## RuIrSi2 in P21, No. 4
DFT-PBEsol results
average nearest-neighbor distance at the 13-coordinate Ir site: 2.693 Å

## LiInPCl in R3m, No. 160
CHGNet 0.3.0+D3(BJ) (machine-learned potential) results
remark: without LO-TO splitting
highest optical phonon frequency at Γ: 279 cm⁻¹